HSE run on BN in F-43m, Cu on B's site, in its lowest form at each charge (remark: not checked against measurements) finished: trap level Et − Ev (0/−1) = 1.88 eV, dε(0/-1)/dP, referenced to the VBM = 5 meV/GPa, pressure derivative of the (0/-1) level depth below the conduction-band minimum = -1 meV/GPa
GGA-PBEsol run on Al vacancy on Al/Lu-terminated C15 Al2Lu(110), bulk-truncated surface, most stable termination (remark: not checked against measurements; its lowest form is Al vacancy plus Al on Lu's site plus Lu on Al's site; this ideal face wouldn't be stable in equilibrium) finished: effective formation energy (stoichiometric bulk reference, 300 °C) = 0.83 eV
LAK run on Zr2Ni2Sn in P4/mbm (remark: not checked against measurements; the lattice has imaginary phonons at 295 K in one or more functionals) finished: total Fermi surface area, summed over both spins = 17.9 Å⁻², ⟨vF⟩ = 4.77 ×10⁵ m/s, g(EF), electronic density of states per atom at the Fermi level = 0.423 states/(eV atom)
PBEsol ΔSCF on r²SCAN+rVV10 geometries run on Ru(0001)-(2×2) with 0.25 ML of O in hcp sites, C atom (in C6H5S; bonded to H and 2 C, and to Ru of the surface; C-C 1.41 to 1.44 Å, C-surface Ru 2.36 Å) of reacted PhSH (split into C6H5S (on O and Ru) and H (on Ru)), surface concentration Γ = 0.99 nm⁻² (remark: not checked against measurements; other products may be lower) finished: core-level C 1s binding-energy shift (relative to C bonded to H and 2 C in gaseous PhSH, 1.39 and 1.40 Å from its heavy neighbours, after adding the adsorbate-free surface's work function) = -0.56 eV